Task: estimate the ωB97M-V//ωB97X-D3(BJ) result for the gas-phase dissociative ionization e⁻ + SiH3(NHtBu) → SiH3⁺ + NHtBu + 2 e⁻ (remark: not checked against measurements).
Answer: thermochemical threshold at 0 K 12.13 eV

Q: What does ωB97M-V//ωB97X-D3(BJ) give for the gas-phase dissociative electron attachment e⁻ + Hnacnac → CH3NC(CH3)CHC(CH3)NH⁻ + CH3 (parent molecule: N,N'-dimethyl-2,4-pentanediimine (enamine)) (remark: not checked against measurements)?
A: The thermochemical threshold at 0 K is 1.29 eV.

Task: estimate the PBE0-D3(BJ)//ωB97X-D3(BJ) result for the gas-phase dissociative electron attachment e⁻ + BF3(NCMe) → BF2(NCMe)⁻ + F (NCMe: acetonitrile) (remark: not checked against measurements).
Answer: thermochemical threshold at 0 K 4.63 eV

Q: What does PBE0-D3(BJ)//ωB97X-D3(BJ) give for the gas-phase ion-pair formation e⁻ + FeS2 → FeS⁺ + S⁻ + e⁻ (remark: not checked against measurements; a ground state's spin is unsure)?
A: The thermochemical threshold at 0 K is 8.89 eV.

Q: What does ωB97M-V//ωB97X-D3(BJ) give for dissociative electron ionisation of an isolated IrFCl molecule giving neutral IrCl, F⁺ and 2 outgoing electrons (remark: not checked against measurements)?
A: The thermochemical threshold at 0 K is 22.05 eV.

Q: What does PBE0-D3(BJ)//ωB97X-D3(BJ) give for the gas-phase dissociative electron attachment e⁻ + SH(NEtMe) → SH + NEtMe⁻ (remark: not checked against measurements)?
A: The thermochemical threshold at 0 K is 1.92 eV.

Q: What does PBE0-D3(BJ)//ωB97X-D3(BJ) give for the gas-phase dissociative ionization e⁻ + Mo(iPrCp)2H → Mo(iPrCp)H + iPrCp⁺ (rearranged) + 2 e⁻ (remark: not checked against measurements; a ground state's spin is unsure)?
A: The thermochemical threshold at 0 K is 11.92 eV.

Q: What does ωB97M-V//ωB97X-D3(BJ) give for the capture of a free electron by vapor-phase ZrCl3(OCH2CF3) with dissociation to ZrCl3⁻ + OCH2CF3 (remark: not checked against measurements; a ground state's spin is unsure)?
A: The thermochemical threshold at 0 K is 3.53 eV.

Task: estimate the B2GP-PLYP-D3(BJ)//ωB97X-D3(BJ) result for the gas-phase dissociative ionization e⁻ + Zr(OtBu)2 → Zr(OtBu) + OtBu⁺ (rearranged) + 2 e⁻ (remark: not checked against measurements; spin-contaminated).
Answer: thermochemical threshold at 0 K 10.96 eV

Q: What does ωB97M-V//ωB97X-D3(BJ) give for the gas-phase dissociative ionization e⁻ + In(allyl)Me2 → In(allyl)Me + CH3⁺ + 2 e⁻ (remark: not checked against measurements)?
A: The thermochemical threshold at 0 K is 12.43 eV.

Q: What does CCSD(T)//ωB97X-D3(BJ) give for the gas-phase ion-pair formation e⁻ + Se(NH2)(OiPr) → Se(NH2)⁻ + OiPr⁺ (rearranged) + e⁻ (remark: not checked against measurements)?
A: The thermochemical threshold at 0 K is 6.66 eV.

Task: estimate the PBE0-D3(BJ)//ωB97X-D3(BJ) result for the capture of a free electron by vapor-phase GaH2(AsH3) with dissociation to GaH2⁻ + AsH3 (remark: not checked against measurements).
Answer: thermochemical threshold at 0 K -0.70 eV

Q: What does ωB97M-V//ωB97X-D3(BJ) give for the gas-phase dissociative electron attachment e⁻ + MoCl(NCMe)2 → Mo(NCMe)2 + Cl⁻ (NCMe: acetonitrile) (remark: not checked against measurements)?
A: The thermochemical threshold at 0 K is 0.88 eV.

Q: What does B2GP-PLYP-D3(BJ)//ωB97X-D3(BJ) give for the gas-phase dissociative ionization e⁻ + AlMe2I → AlMe2 + I⁺ + 2 e⁻ (remark: not checked against measurements)?
A: The thermochemical threshold at 0 K is 14.03 eV.

Task: estimate the B2GP-PLYP-D3(BJ)//ωB97X-D3(BJ) result for the gas-phase dissociative ionization e⁻ + MoO2Cl2(AsH3) → MoOCl2(AsH3)⁺ + O + 2 e⁻ (remark: not checked against measurements).
Answer: thermochemical threshold at 0 K 13.23 eV

Q: What does B2GP-PLYP-D3(BJ)//ωB97X-D3(BJ) give for the electron-induced dipolar dissociation of gaseous Hf(OH)2 into Hf(OH)⁺ and OH⁻ (remark: not checked against measurements)?
A: The thermochemical threshold at 0 K is 10.38 eV.

Q: What does r²SCAN-D4//ωB97X-D3(BJ) give for the gas-phase dissociative electron attachment e⁻ + GeEt2 → GeEt + C2H5⁻ (remark: not checked against measurements)?
A: The thermochemical threshold at 0 K is 2.77 eV.

Q: What does B2GP-PLYP-D3(BJ)//ωB97X-D3(BJ) give for the gas-phase dissociative electron attachment e⁻ + BiPh → Bi + Ph⁻ (remark: not checked against measurements)?
A: The thermochemical threshold at 0 K is 1.29 eV.

Q: What does r²SCAN-D4//ωB97X-D3(BJ) give for dissociative ionization of gaseous InCl2(NH2) by electron impact to give InCl2 + NH2⁺ + 2 e⁻ (remark: not checked against measurements)?
A: The thermochemical threshold at 0 K is 13.77 eV.

Task: estimate the PBE0-D3(BJ)//ωB97X-D3(BJ) result for the capture of a free electron by vapor-phase SiF(NH2)2 with dissociation to SiF(NH2)⁻ + NH2 (remark: not checked against measurements).
Answer: thermochemical threshold at 0 K 2.75 eV

Q: What does ωB97M-V//ωB97X-D3(BJ) give for the gas-phase DEA reaction BaI2 + e⁻ → BaI + I⁻ (remark: not checked against measurements)?
A: The thermochemical threshold at 0 K is 0.91 eV.

Q: What does B2GP-PLYP-D3(BJ)//ωB97X-D3(BJ) give for the gas-phase DEA reaction MgClI + e⁻ → MgCl + I⁻ (remark: not checked against measurements)?
A: The thermochemical threshold at 0 K is 0.44 eV.

Q: What does CCSD(T)//ωB97X-D3(BJ) give for the gas-phase dissociative electron attachment e⁻ + SiMe3(OEt) → SiMe3⁻ + OEt (remark: not checked against measurements; a structure keeps a stray imaginary mode)?
A: The thermochemical threshold at 0 K is 4.20 eV.

Task: estimate the B2GP-PLYP-D3(BJ)//ωB97X-D3(BJ) result for the gas-phase electron-impact dissociative ionization e + CoF2Cl → CoFCl⁺ + F + 2e (remark: not checked against measurements).
Answer: thermochemical threshold at 0 K 13.64 eV